Simulation summary

| crystal | case | method | result |
|---|---|---|---|
| wurtzite AlN with Gd on 33.3% of the cation sites | (0001) film at +2% biaxial strain, one quasi-random Al32Gd16N48 cell | r2SCAN+rVV10 | average Born effective charge of Al perpendicular to the c axis 2.65 e; mean c-axis Born effective charge of Al 2.75 e; average Born effective charge of Gd perpendicular to the c axis 3.18 e; mean c-axis Born effective charge of Gd 3.44 e; average Born effective charge of N perpendicular to the c axis -2.83 e; mean c-axis Born effective charge of N -2.98 e |
| wurtzite AlN with Zn on 8.33% of the cation sites and Ti on 8.33% of the cation sites | (0001) film at +2% biaxial strain, one quasi-random Al40Zn4Ti4N48 cell | r2SCAN+rVV10 | average Born effective charge of Al perpendicular to the c axis 2.60 e; mean c-axis Born effective charge of Al 2.78 e; average Born effective charge of Zn perpendicular to the c axis 1.83 e; mean c-axis Born effective charge of Zn 2.10 e; average Born effective charge of Ti perpendicular to the c axis 3.37 e; mean c-axis Born effective charge of Ti 4.17 e |
| wurtzite AlN with B on 12.5% of the cation sites | stress-free, one quasi-random Al42B6N48 cell | r2SCAN+rVV10 | average Born effective charge of Al perpendicular to the c axis 2.53 e; mean c-axis Born effective charge of Al 2.70 e; average Born effective charge of B perpendicular to the c axis 2.32 e; mean c-axis Born effective charge of B 2.33 e; average Born effective charge of N perpendicular to the c axis -2.51 e; mean c-axis Born effective charge of N -2.66 e |
| w-AlN:Sc with Sc at 16.7% of cation sites, located in every other (0001) cation plane | σ = 0, Al40Sc8N48 supercell | r2SCAN+rVV10 | average Born effective charge of Al perpendicular to the c axis 2.58 e; mean c-axis Born effective charge of Al 2.71 e; average Born effective charge of Sc perpendicular to the c axis 3.01 e; mean c-axis Born effective charge of Sc 3.12 e; average Born effective charge of N perpendicular to the c axis -2.65 e; mean c-axis Born effective charge of N -2.78 e |
| wurtzite-structure AlN containing 8.33 at.% zinc and 8.33 at.% hafnium relative to total cations | (0001)-oriented film at +3% biaxial strain, single Al40Zn4Hf4N48 special quasirandom structure | r2SCAN+rVV10 | average Born effective charge of Al perpendicular to the c axis 2.59 e; mean c-axis Born effective charge of Al 2.79 e; average Born effective charge of Zn perpendicular to the c axis 1.88 e; mean c-axis Born effective charge of Zn 2.03 e; average Born effective charge of Hf perpendicular to the c axis 3.48 e; mean c-axis Born effective charge of Hf 4.38 e |
| monoclinic (P21/c) ZrO2 with Al on 6.25% of the cation sites and Ta on 6.25% of the cation sites | stress-free, one quasi-random Zr28Al2Ta2O64 cell | r2SCAN+rVV10 | Born effective charge Z* of Al (average) 3.52 e; Born effective charge Z* of Zr (average) 5.28 e; Born effective charge Z* of Ta (average) 6.33 e; Born effective charge Z* of O (average) -2.62 e |
| wurtzite-structure AlN containing 8.33 at.% magnesium and 8.33 at.% silicon relative to total cations | (0001)-oriented film at +1% biaxial strain, single Al40Mg4Si4N48 special quasirandom structure | r2SCAN+rVV10 | average Born effective charge of Al perpendicular to the c axis 2.54 e; mean c-axis Born effective charge of Al 2.70 e; average Born effective charge of Mg perpendicular to the c axis 1.81 e; mean c-axis Born effective charge of Mg 1.96 e; average Born effective charge of Si perpendicular to the c axis 3.09 e; mean c-axis Born effective charge of Si 3.23 e |
| wurtzite AlN doped with 8.33% Sc on the cation sites | (0001)-oriented film at 0% biaxial strain, single Al44Sc4N48 special quasirandom structure | r2SCAN+rVV10 | average Born effective charge of Al perpendicular to the c axis 2.55 e; mean c-axis Born effective charge of Al 2.71 e; average Born effective charge of Sc perpendicular to the c axis 2.94 e; mean c-axis Born effective charge of Sc 3.16 e; average Born effective charge of N perpendicular to the c axis -2.59 e; mean c-axis Born effective charge of N -2.74 e |